First-principles data

CsH<sub>2</sub>I (Pmmn, #59) | HSE06+D3 | average volume per atom 31.9 Å³ per atom
BeGaAlSe4 (I-4), +1.6% biaxial strain in the (001) plane, other dimensions held | HSE06 hybrid DFT | wavenumber of the lowest-lying optical phonon at the Brillouin zone centre (negative if imaginary) 95.75 cm^-1
LiAgO2 (Pmna) | rev-vdW-DF2+U | average volume per atom 11.6 Å³ per atom
RaPtBr6 (R-3m) | PET-MAD-S 1.6 (machine-learned potential) (remark: without LO-TO splitting) | maximum zone-center phonon frequency (no LO-TO splitting) 202 cm^-1